Calculated properties

Crystal & Case & Functional & Remark & Arrhenius activation energy of the reaction from the adsorbed state at 250 °C [eV] & lg(k/s⁻¹) for the reaction starting from the adsorbed state, 250 °C & log k_b (base 10, backward reaction, s⁻¹) at 250 °C & log10 γ (γ = reaction probability per collision) at 250 °C \\
\hline
amorphous SiO2 with 4.1 OH per nm² & reaction O-H* + TiCl4 → O-TiCl3* + HCl at a full inhibitor layer of bis(dimethylamino)dimethylsilane (bound by SiMe2(NMe2)2 + H* → SiC4H12N* + C2H7N; 2.1 per nm²), 1.45 nm² cell, gas at 10 Pa & transition-state theory on rev-vdW-DF2//r²SCAN+rVV10 & not checked against measurements; one patch of a glass that a learned potential made; the slab has a lower form; with estimated vibrations & 0.53 & 8.0 & 10.7 & -5.9 \\